First-principles data

O2 at bare θ-TaN(0001) with Ta termination, coverage 1.12 per nm², reacted: split into 2 × O (on Ta), 1 O-O bond opened by RPBE (remark: the surface is metastable, as it has a lower form) → length of the shortest adsorbate-to-surface O-Ta bond 2.04 Å